Simulation summary

| Compound | System | Theory | Remark | Shortest bond length Hf-O [Å] | Longest bond length Hf-O [Å] | Shortest bond length Hf-F [Å] | Longest bond length Hf-F [Å] | Bond length Hf-H [Å] |
|---|---|---|---|---|---|---|---|---|
| fluorinated monoclinic HfO2(-111), with 18.3 F per nm² | surface Hf atom (bonded to 3 O, 4 F and H; 2.2 Å below the adsorbate-free surface's top heavy atom) beside intact adsorbed SiHMe3, coverage 0.76 per nm² | r²SCAN+rVV10 | the surface is metastable, as it has a lower form; a bond of the surface opens | 1.96 | 2.26 | 2.03 | 2.38 | 2.14 |